{"formula": "ScBe₅", "sg": "P6/mmm", "xc": "r²SCAN", "V/N [A^3/atom]": 10.4}
{"formula": "Sc₃Pt₅", "sg": "Cmmm", "xc": "r²SCAN", "computed energy band gap [eV]": 0.00}
{"formula": "Pd₈Au₂P", "sg": "Immm", "xc": "r²SCAN", "mean Pd Bader volume [Å^3]": 15.6, "mean Au Bader volume [Å^3]": 17.7, "mean P Bader volume [Å^3]": 11.5}
{"formula": "Ba₂Ag₃GaSn₄", "sg": "P4̄m2", "xc": "r²SCAN", "minimum silver–tin bond distance d_min [Å]": 2.77, "minimum gallium–tin bond distance d_min [Å]": 2.83, "minimum barium–tin bond distance d_min [Å]": 3.62}
{"formula": "PtBi2Se", "sg": "R-3m", "xc": "r2SCAN+rVV10", "remark": "metallic, and in good metals electrons carry most of the heat", "K/G": 3.75, "longitudinal speed of sound [km s⁻¹]": 3.16, "speed of sound (transverse waves) [km s⁻¹]": 1.40, "average speed of sound [km s⁻¹]": 1.58, "Debye temperature TD [K]": 161, "minimum phonon thermal conductivity [W/mK]": 0.39}
{"formula": "Na₃SnAs₃", "sg": "Cm", "xc": "r2SCAN+rVV10", "ΔEf [eV per atom]": -0.42}
{"formula": "Rb₂LiAlH₆", "sg": "P3̄m1", "xc": "r²SCAN", "energy above the hull (EAH) [meV/atom]": 0.0, "cohesion energy [eV per atom]": 2.43, "theoretical density [g/cc]": 2.41}
{"formula": "La₆RhIr₂Pd", "sg": "R3", "xc": "r²SCAN", "elastic modulus c11 [GPa]": 68.3, "elastic modulus c12 [GPa]": 37.6, "elastic modulus c13 [GPa]": 35.2, "elastic modulus c33 [GPa]": 68.7, "elastic modulus c44 [GPa]": 20.8, "elastic modulus c14 [GPa]": -0.7}